Simulation summary

[PBE] monoclinic IrTe2 in C2/m, (100)-oriented surface, film 10.0 angstroms in thickness (remark: doubtful: it includes the strain energy of another functional's geometry): surface energy γ = 0.53 J/m²
[r2SCAN+D3(BJ)] Li2SnF6 in P-31m, (10-10) surface, 17.5 Å film: VBM depth below vacuum = 9.34 eV
[PBEsol] Sc4CdPb in P-6m2, (11-20) surface, 5.0 Å film: average nearest-neighbor distance = 3.000 angstrom, film thickness (nucleus to nucleus) = 3.054 angstrom, min. internuclear distance = 2.945 angstrom
[rev-vdW-DF2] GaIn3SSe3, 2D sheet: CBM depth below vacuum = 4.73 eV
[PBE0@PBE] orthorhombic BrNSn2 in Pmn21: calculated Eg^dir = 1.389 eV
[LDA] KPd2O3 in R-3m, neutral K vacancy, 24-atom cell, from the pure elements (remark: doubtful: it includes the strain energy of another functional's geometry): formation energy = 3.05 eV
[PBE] zircon-type LaO4P, N on the O site, substituted fraction x = 1/24: cell spin magnetic moment = 1 μB, largest atomic spin magnetic moment = 0.460 μB
[HSE06@PBE] monoclinic HfO4Zr in P21/m, (010)-oriented surface, film 5.4 angstroms in thickness: calculated energy band gap = 5.00 eV